Task: estimate the r2SCAN+rVV10//rev-vdW-DF2 result for dissociation of adsorbed Ru(dmbd)(CO)3 into adsorbed Ru(CO)3 and adsorbed dmbd on Ru(10-15) carrying 5.9 preadsorbed NH per nm² (1.69 nm² cell, dmbd: 2,3-dimethylbutadiene) (remark: the same calculation in rev-vdW-DF2 missed its lab check on clean surfaces' barriers; the layer rearranges into a higher form than its reference, and a lower one may exist; the search may have missed a lower arrangement of the layer).
Answer: energy of the transition state relative to the gas-phase reactant -2.73 eV

Task: estimate the optB88-vdW//rev-vdW-DF2 result for the dissociation of adsorbed MoO2Br2 into adsorbed MoOBr2 and O on O-precovered Mo(321) (10.8 O atoms per nm²) (lateral cell area: 1.11 nm²) (remark: the same calculation in rev-vdW-DF2 missed its lab check on clean surfaces' barriers; the barrier may be too high, as the path starts above the reactants' lowest state; the saddle has no imaginary mode on a rigid slab; the surface itself rearranges; the layer rearranges into a higher form than its reference, and a lower one may exist).
Answer: energy of the transition state relative to the gas-phase reactant -2.24 eV and energy of the transition state less that on the clean surface, both relative to the gas 3.92 eV

Task: estimate the rev-vdW-DF2 result for the reaction Ir(CH2CHCHCH2)(Cp)* → Ir(CH2CHCHCH2)* + (Cp)* on Ir(111) precovered with 7.4 O per nm² (lateral cell area: 1.61 nm²) (remark: this method missed its lab check on clean surfaces' barriers; any barrier to entering the layer is left out; DFT didn't follow the whole path).
Answer: energy of the transition state relative to the gas-phase reactant 0.10 eV

Q: What does r2SCAN+rVV10//rev-vdW-DF2 give for the surface reaction H2(a) → 2 H(a) on rhodium (211) precovered with 2.2 hfac per square nanometre (1.78 nm² cell, hfac: hexafluoroacetylacetonate) (remark: the same calculation in rev-vdW-DF2 missed its lab check on clean surfaces' barriers; the search may have missed a lower arrangement of the layer; any barrier to entering the layer is left out; the slab's lower magnetic state isn't used)?
A: The energy of the transition state relative to the gas-phase reactant is -0.49 eV.

Q: What does rev-vdW-DF2 give for the reaction AlH(CH3)2* → AlH(CH3)* + CH3* on Al-terminated Al3Ti(110) precovered with 15.0 F per nm² (1.4 nm² cell) (remark: this method missed its lab check on clean surfaces' barriers; the layer has a lower arrangement that the search missed; the barrier may be too high, as the path starts above the reactants' lowest state; the saddle has no imaginary mode on a rigid slab; the surface itself rearranges; the layer rearranges into a higher form than its reference, and a lower one may exist; may include a further rebuilding of the surface; the saddle is mainly another motion than the bond's breaking)?
A: The energy of the transition state relative to the gas-phase reactant is 0.61 eV.

Task: estimate the RPBE//rev-vdW-DF2 result for the reaction SiCl2* → SiCl* + Cl* on Si-terminated Mo3Si(110) precovered with 14.8 F per nm² (1.35 nm² cell) (remark: the layer has a lower arrangement that the search missed; the barrier may be too high, as the path starts above the reactants' lowest state; the surface itself rearranges; counts from the reactant's rearranged layer; the top may be too high, as its layer is in a higher form than the reactant's; may include a further rebuilding of the surface; any barrier to entering the layer is left out; only an estimate, as no saddle converged).
Answer: energy of the transition state relative to the gas-phase reactant 1.28 eV

Q: What does RPBE//rev-vdW-DF2 give for the reaction TaCl5* → TaCl4* + Cl* on Al-terminated Al3Ta(110) precovered with 3.6 CH3CH(CH2)CH3 per nm² (1.4 nm² cell) (remark: the layer rearranges into a higher form than its reference, and a lower one may exist)?
A: The energy of the transition state relative to the gas-phase reactant is 3.00 eV and the energy of the transition state less that on the clean surface, both relative to the gas is 3.62 eV.

Task: estimate the r2SCAN+rVV10//rev-vdW-DF2 result for the reaction SiH2Cl2* → SiHCl2* + H* on Si-terminated tetragonal WSi2(112) precovered with 14.5 O per nm² (1.24 nm² cell) (remark: the same calculation in rev-vdW-DF2 missed its lab check on clean surfaces' barriers; the layer has a lower arrangement that the search missed; the barrier may be too high, as the path starts above the reactants' lowest state; the surface itself rearranges; the layer rearranges into a higher form than its reference, and a lower one may exist; may include a further rebuilding of the surface).
Answer: energy of the transition state relative to the gas-phase reactant 2.31 eV and energy of the transition state less that on the clean surface, both relative to the gas 2.40 eV

Q: What does RPBE//rev-vdW-DF2 give for the reaction Ni(tmeda)Cl2* → NiCl2* + tmeda* on Ni/Si-terminated NiSi(111) precovered with 2.6 N(CH3)2 per nm² (1.54 nm² cell, tmeda: tetramethylethylenediamine) (remark: the path may rise further; any barrier to entering the layer is left out; only an estimate, as no saddle converged; may be bound too weakly, as this method favours another spin)?
A: The energy of the transition state relative to the gas-phase reactant is 1.78 eV.

Task: estimate the rev-vdW-DF2 result for the reaction Ni(CH2CHCH2)(Cp)* → Ni(CH2CCH2)(Cp)* + H* on Ni-terminated δ-Ni2Si(100) (axes b < a < c) precovered with 7.6 H per nm² (lateral cell area: 1.05 nm²) (remark: this method missed its lab check on clean surfaces' barriers; the surface itself rearranges; the layer rearranges into a higher form than its reference, and a lower one may exist; only an estimate, as no saddle converged).
Answer: energy of the transition state relative to the gas-phase reactant -0.93 eV

Task: estimate the RPBE//rev-vdW-DF2 result for the reaction Ru(Me-amd)2(CO)2* → Ru(CH3NC(CH3)NCH2)(Me-amd)(CO)2* + H* on Ru/Si-terminated CsCl-type RuSi(110) (Me-amd: N,N'-dimethylacetamidinate) (remark: the barrier may be too low, as DFT didn't follow the whole path).
Answer: energy of the transition state relative to the gas-phase reactant 2.53 eV

Q: What does RPBE//rev-vdW-DF2 give for the reaction Si2H6* → 2 SiH3* on Si-terminated CoSi2(111) precovered with 3.4 (EtCp) per nm² (lateral cell area: 1.49 nm²) (remark: the layer has a lower arrangement that the search missed; DFT didn't follow the whole path)?
A: The energy of the transition state relative to the gas-phase reactant is 3.42 eV.